Computed values

Task: estimate the r²SCAN result for ScZrSn (space group P63/mmc).
Answer: volume 22.1 Å³/atom

Q: What does r2SCAN+rVV10 give for CuHg2BTe4 (space group I-4)?
A: The volume is 27.3 Å³/atom.